We ran optB86b-vdW on Rb3O [P-3m1] and found that its calculated bandgap energy is 0.0 eV.
We ran r²SCAN on rubidium hafnium oxide (Rb<sub>2</sub>HfO<sub>3</sub>) [P2<sub>1</sub>, No. 4] (gap: HSE06, wavelength: 470, thickness: 500) and found that its calculated Kane parameter E<sub>p</sub> for the transition across the lowest direct bandgap is 0.00 eV.